amorphous InGaZnO₄, O atom (bonded to 1 In, 1 Ga and 1 Zn; 3.73 Å from the defect) at an O vacancy holding two H (charge +2; as one H on metal and a hydroxyl; the missing O was bonded to 2 In, 1 Ga and 1 Zn; nearest metals Ga at 2.0 Å, In at 2.2 Å, Zn at 2.5 Å, In at 2.5 Å and Zn at 3.2 Å) by HSE06 on r2SCAN geometries (remark: such values missed their lab check; a learned potential made the glass) -> quadrupole coupling C_Q of ¹⁷O 4.65 MHz